Calculated properties

PBEsol + Boltzmann transport run on ideal flat RhAl(110) surface in the CsCl-type phase, free of adsorbates, simulation cell covering 100 Å² of surface (remark: the same calculation in r2SCAN missed its lab check on pure metals) finished: fraction of drift momentum lost in surface scattering, 1 - p (0 if specular) = 0.102, surface-scattering contribution to the resistivity–thickness product per surface, thick-film limit, averaged over current directions = 2.83 μΩ cm nm, excess resistivity × film thickness per surface, thick-film limit, for current flow along [001] = 1.80 μΩ cm nm, excess resistivity × film thickness per surface, thick-film limit, for current flow along [1-10] = 3.82 μΩ cm nm, unrelaxed 1 − p, with p the Fuchs specularity parameter (0 for specular reflection) = 0.098, surface-scattering contribution to the resistivity–thickness product per surface, thick-film limit, for fully diffuse scattering (p = 0) = 27.70 μΩ cm nm
LAK + Boltzmann transport run on MnP-type NiSi(010) with one adsorbed Si atom per cell, 114 Å² surface cell (remark: the same calculation in r2SCAN missed its lab check on pure metals) finished: fraction of drift momentum lost in surface scattering, 1 - p (0 if specular) = 0.831, surface-scattering contribution to the resistivity–thickness product per surface, thick-film limit, averaged over current directions = 18.07 μΩ cm nm, excess resistivity × film thickness per surface, thick-film limit, for current flow along [100] = 14.48 μΩ cm nm, excess resistivity × film thickness per surface, thick-film limit, for current flow along [001] = 21.66 μΩ cm nm, diffuse-scattering cross-section of a single defect = 49.1 Å², Δ(ρt) relative to the clean surface, per defect per nm² = 10.68 μΩ cm nm
r2SCAN + Boltzmann transport run on fcc Ag(111) with one adsorbed Ag atom per cell, simulation cell covering 117 Å² of surface (remark: this method missed its lab check) finished: fraction of drift momentum lost in surface scattering, 1 - p (0 if specular) = 0.278, excess resistivity × film thickness per surface, thick-film limit = 4.27 μΩ cm nm, diffuse-scattering cross-section of a single defect = 20.6 Å², Δ(ρt) relative to the clean surface, per defect per nm² = 3.16 μΩ cm nm
PBEsol+SOC + Boltzmann transport run on face-centred cubic iridium (100) with a thin melt-quenched TaN cap layer, layer coverage 44 nm⁻², mean over 2 configurations, surface supercell area 118 Å² (remark: the same calculation in r2SCAN missed its lab check; a learned potential made the layer) finished: fraction of drift momentum lost in surface scattering, 1 - p (0 if specular) = 0.762, excess resistivity × film thickness per surface, thick-film limit = 5.85 μΩ cm nm